Calculated properties

r²SCAN+U run on IrNiSbO₆ (P4₂nm) finished: shear modulus G = 103 GPa, elastic modulus (E) = 267 GPa